First-principles data

tetragonal Ca2YMg3 (space group P4/mmm) by PBEsol (remark: without LO-TO splitting) -> highest Γ-point phonon frequency 215 cm-1
Ga5Sb3Te3 (space group Pmm2) by PET-MAD-S 1.6 (machine-learned potential) (remark: without LO-TO splitting) -> highest Γ-point phonon frequency 227 cm-1
tetragonal MgNbPt2 (space group P4/mmm) by PET-OMat-S (machine-learned potential) -> lowest ω_opt(Γ) (< 0 if imaginary) 86.96 cm-1
trigonal Ti3S2Se3Te (space group P3m1) by r²SCAN+rVV10 -> lowest ω_opt(Γ) (< 0 if imaginary) 23.76 cm-1